First-principles data

AuCa$_2$Ga$_3$ (space group Cm, #8)
functional: r²SCAN
spectral extent of optical hyperbolicity: 0.00 eV
average interband ε₂ between 800 and 2500 nm: 27

CaAg5Zn7 (space group Imm2)
functional: r²SCAN
spectral extent of optical hyperbolicity: 0.00 eV
average interband ε₂ between 800 and 2500 nm: 60

Au$_2$In$_5$Sr (space group Immm, #71)
functional: r²SCAN
spectral extent of optical hyperbolicity: 0.00 eV
average interband ε₂ between 800 and 2500 nm: 52

NaAg4Br6 (space group Amm2)
functional: r²SCAN+rVV10
spectral extent of optical hyperbolicity: 0.85 eV
average interband ε₂ between 800 and 2500 nm: 4.7

IrNi$_2$Te$_6$ (space group P$\bar{3}$1m, #162)
functional: r²SCAN+rVV10
spectral extent of optical hyperbolicity: 0.00 eV
average interband ε₂ between 800 and 2500 nm: 31

In$_2$LaSn (space group P4/mmm, #123)
functional: r²SCAN
spectral extent of optical hyperbolicity: 0.00 eV
average interband ε₂ between 800 and 2500 nm: 42

Mg2IrPt (space group P4/mmm)
functional: r²SCAN
spectral extent of optical hyperbolicity: 0.00 eV
average interband ε₂ between 800 and 2500 nm: 39

TiFeCo6 (space group P4/mmm)
functional: r²SCAN
spectral extent of optical hyperbolicity: 0.00 eV
average interband ε₂ between 800 and 2500 nm: 53